DFT results

r2SCAN-D4//ωB97X-D3(BJ) run on gas-phase dissociative ionization e⁻ + InMe3(OH2) → InMe2(OH2)⁺ + CH3 + 2 e⁻ (remark: not checked against measurements) finished: E_th (thermochemical, 0 K) = 7.74 eV
r2SCAN-D4//ωB97X-D3(BJ) run on electron-impact cracking of TaF5(CO) gas to TaF5⁺ + CO + 2e⁻ (remark: not checked against measurements) finished: E_th (thermochemical, 0 K) = 13.73 eV
r2SCAN-D4//ωB97X-D3(BJ) run on gas-phase ion-pair formation e⁻ + SiCpF3 → SiF3⁻ + Cp⁺ + e⁻ (remark: not checked against measurements) finished: E_th (thermochemical, 0 K) = 9.26 eV
PBE0-D3(BJ)//ωB97X-D3(BJ) run on the gas-phase dissociative ionization e⁻ + NiCl2(AsH3) → NiCl2 + AsH3⁺ + 2 e⁻ (remark: not checked against measurements) finished: E_th (thermochemical, 0 K) = 10.38 eV
ωB97M-V//ωB97X-D3(BJ) run on dissociative electron capture by NbO to give Nb + O⁻ in the gas phase (remark: not checked against measurements; unsure, as CCSD(T) disagrees) finished: E_th (thermochemical, 0 K) = 5.91 eV
r2SCAN-D4//ωB97X-D3(BJ) run on gas-phase ion-pair formation e⁻ + SiMe3Cl → SiMe2Cl⁺ + CH3⁻ + e⁻ (remark: not checked against measurements) finished: E_th (thermochemical, 0 K) = 10.57 eV
PBE0-D3(BJ)//ωB97X-D3(BJ) run on gas-phase dissociative ionization e⁻ + TiF(NMe2) → Ti(NMe2) + F⁺ + 2 e⁻ (remark: not checked against measurements; a ground state's spin is unsure) finished: E_th (thermochemical, 0 K) = 23.80 eV
B2GP-PLYP-D3(BJ)//ωB97X-D3(BJ) run on the gas-phase dissociative ionization e⁻ + InHMeCl → InHMe⁺ + Cl + 2 e⁻ (remark: not checked against measurements) finished: E_th (thermochemical, 0 K) = 10.42 eV
B2GP-PLYP-D3(BJ)//ωB97X-D3(BJ) run on gas-phase ion-pair formation e⁻ + Pd(allyl) → Pd⁺ + allyl⁻ + e⁻ (remark: not checked against measurements) finished: E_th (thermochemical, 0 K) = 9.62 eV
PBE0-D3(BJ)//ωB97X-D3(BJ) run on EI fragmentation of gaseous Re(NH2) to Re⁺ (Re(NH2) + e⁻ → Re⁺ + NH2 + 2e⁻) (remark: not checked against measurements) finished: E_th (thermochemical, 0 K) = 10.25 eV
B2GP-PLYP-D3(BJ)//ωB97X-D3(BJ) run on the gas-phase dissociative ionization e⁻ + MoCl3(OiPr) → MoCl2(OiPr) + Cl⁺ + 2 e⁻ (remark: not checked against measurements) finished: E_th (thermochemical, 0 K) = 16.38 eV
CCSD(T)//ωB97X-D3(BJ) run on gas-phase dissociative electron attachment e⁻ + BMeCl → BCl + CH3⁻ (remark: not checked against measurements) finished: E_th (thermochemical, 0 K) = 2.55 eV
ωB97M-V//ωB97X-D3(BJ) run on the gas-phase dissociative ionization e⁻ + ZnHBr → ZnH + Br⁺ + 2 e⁻ (remark: not checked against measurements) finished: E_th (thermochemical, 0 K) = 15.72 eV
r2SCAN-D4//ωB97X-D3(BJ) run on gas-phase ion-pair formation e⁻ + Ir(Me-amd)(cod) → Ir(cod)⁺ + Me-amd⁻ + e⁻, Me-amd: N,N'-dimethylacetamidinato, cod: 1,5-cyclooctadiene (remark: not checked against measurements) finished: E_th (thermochemical, 0 K) = 8.92 eV
PBE0-D3(BJ)//ωB97X-D3(BJ) run on gas-phase ion-pair formation e⁻ + OEt → MeCHO⁺ + H⁻ + e⁻, parent molecule: ethoxyl radical (remark: not checked against measurements; a structure keeps a stray imaginary mode) finished: E_th (thermochemical, 0 K) = 10.19 eV
r2SCAN-D4//ωB97X-D3(BJ) run on gas-phase dissociative ionization e⁻ + 1-C4F8 → C2F5 + C2F3⁺ + 2 e⁻, parent molecule: octafluoro-1-butene (remark: a ground state's spin is unsure) finished: E_th (thermochemical, 0 K) = 13.95 eV
CCSD(T)//ωB97X-D3(BJ) run on the gas-phase dissociative electron attachment e⁻ + MoF4(NH2) → MoF3(NH2) + F⁻ (remark: not checked against measurements; some of this molecule's thresholds have a large triples correction) finished: E_th (thermochemical, 0 K) = 1.31 eV
PBE0-D3(BJ)//ωB97X-D3(BJ) run on dissociative electron ionisation of an isolated TiOF2 molecule into TiF2⁺, atomic oxygen and 2 outgoing electrons (remark: not checked against measurements) finished: E_th (thermochemical, 0 K) = 14.37 eV
r2SCAN-D4//ωB97X-D3(BJ) run on gas-phase dissociative electron attachment e⁻ + SiH3(NEt2) → SiH3⁻ + NEt2 (remark: not checked against measurements) finished: E_th (thermochemical, 0 K) = 2.11 eV
B2GP-PLYP-D3(BJ)//ωB97X-D3(BJ) run on gas-phase dissociative electron attachment e⁻ + EtPO3H2 → CH3CHP(O)(OH)2 + H⁻, parent molecule: ethylphosphonic acid (remark: not checked against measurements) finished: E_th (thermochemical, 0 K) = 3.62 eV
B2GP-PLYP-D3(BJ)//ωB97X-D3(BJ) run on OH⁺ + TeO2(OH) + 2e⁻ fragmentation channel of gas-phase TeO2(OH)2 under electron impact (remark: not checked against measurements) finished: E_th (thermochemical, 0 K) = 15.72 eV
B2GP-PLYP-D3(BJ)//ωB97X-D3(BJ) run on gas-phase ion-pair formation e⁻ + GeHMe → GeH⁺ + CH3⁻ + e⁻ (remark: not checked against measurements) finished: E_th (thermochemical, 0 K) = 10.43 eV
B2GP-PLYP-D3(BJ)//ωB97X-D3(BJ) run on gas-phase dissociative ionization e⁻ + MoPhF5 → MoPhF4⁺ (rearranged) + F + 2 e⁻ (remark: not checked against measurements; a ground state's spin is unsure) finished: E_th (thermochemical, 0 K) = 11.85 eV
B2GP-PLYP-D3(BJ)//ωB97X-D3(BJ) run on gas-phase ion-pair formation e⁻ + InMe2(AsH3) → InMe(AsH3)⁺ + CH3⁻ + e⁻ (remark: not checked against measurements) finished: E_th (thermochemical, 0 K) = 7.96 eV
B2GP-PLYP-D3(BJ)//ωB97X-D3(BJ) run on gas-phase dissociative ionization e⁻ + SiF(NMe2)3 → Si(NMe2)3 + F⁺ + 2 e⁻ (remark: not checked against measurements) finished: E_th (thermochemical, 0 K) = 24.33 eV
B2GP-PLYP-D3(BJ)//ωB97X-D3(BJ) run on ionizing collision of an electron with a free HfO2 molecule producing HfO + O⁺ + 2e (remark: not checked against measurements) finished: E_th (thermochemical, 0 K) = 19.08 eV
r2SCAN-D4//ωB97X-D3(BJ) run on reaction CrO2(OH)2(g) + e⁻ → CrO2(OH)(g) + OH⁻(g) (remark: not checked against measurements; the double hybrid and the other functionals disagree) finished: E_th (thermochemical, 0 K) = 2.18 eV
ωB97M-V//ωB97X-D3(BJ) run on gas-phase ion-pair dissociation e⁻ + MoO2HCl → MoO2Cl⁺ + H⁻ + e⁻ (remark: not checked against measurements) finished: E_th (thermochemical, 0 K) = 11.59 eV
PBE0-D3(BJ)//ωB97X-D3(BJ) run on gas-phase ion-pair dissociation e⁻ + SnOCl → SnCl⁺ + O⁻ + e⁻ (remark: not checked against measurements) finished: E_th (thermochemical, 0 K) = 9.17 eV
ωB97M-V//ωB97X-D3(BJ) run on dissociative electron ionisation of an isolated SiOCl2 molecule into SiOCl⁺, atomic chlorine and 2 outgoing electrons (remark: not checked against measurements) finished: E_th (thermochemical, 0 K) = 13.62 eV
ωB97M-V//ωB97X-D3(BJ) run on gas-phase ion-pair formation e⁻ + Ni(CO)3(thf) → Ni(CO)2(thf)⁻ (as loosely held pieces) + CO⁺ + e⁻, thf: tetrahydrofuran (remark: not checked against measurements; the double hybrid and the other functionals disagree) finished: E_th (thermochemical, 0 K) = 15.09 eV
r2SCAN-D4//ωB97X-D3(BJ) run on ionizing collision of an electron with a free MnI(CO)2 molecule producing Mn(CO)2 + I⁺ + 2e (remark: not checked against measurements; includes a large, rough spin-orbit shift) finished: E_th (thermochemical, 0 K) = 12.97 eV